Calculated properties

* Al₄Ga₄Y₃ in Immm, no. 71: r²SCAN average volume of yttrium atoms by Bader partitioning 16.7 Å³, average volume of gallium atoms by Bader partitioning 26.9 Å³, average volume of aluminum atoms by Bader partitioning 15.3 Å³
* CrNdO₄ in I4₁/amd, no. 141: r2SCAN+U average net Bader charge per Nd atom 2.30 e, average net Bader charge per Cr atom 2.12 e, average net Bader charge per O atom -1.11 e
* Zn₆NbSc in P4/mmm, no. 123: r²SCAN volume-specific absorption cross-section σ_abs/V of a small sphere in H₂O (400–700 nm) 19 μm²/μm³, volume-specific absorption cross-section σ_abs/V of a small sphere in H₂O (700–1350 nm) 5.5 μm²/μm³
* Ag₂RhLa₃ in Cmmm, no. 65: r²SCAN λ_dip (reflectance) 720 nm, reflectance at the dip 48 %